When the reaction O-H* + Al(acac)3 → O-Al(acac)2* + Hacac (first ligand exchange) on OH-terminated α-cristobalite SiO2(101) with 4.9 OH nm⁻² as single silanols (1.63 nm² supercell) is calculated with r²SCAN+rVV10, the position of the slab's highest filled level on the vacuum scale prior to the reaction step is -8.31 eV, the E_LUMO of the slab vs. vacuum (before the step) is -1.60 eV, the slab HOMO energy vs. vacuum after reaction (any gas-phase product removed) is -5.93 eV and the vacuum-referenced LUMO level of the slab after the step and desorption of any gaseous product is -2.49 eV.
We ran r²SCAN on HSE06 geometries on Ga-site Os (Os_Ga) in indium gallium zinc oxide (space group P2/m, No. 10) (Ga and Zn ordered in rows, charge 0, spin 3/2, about Cs symmetry, nucleus: Os with 5 O at 1.95 to 2.22 Å, part of the defect and with the most spin) and found that its local spin population from Voronoi analysis is 2.122 electrons.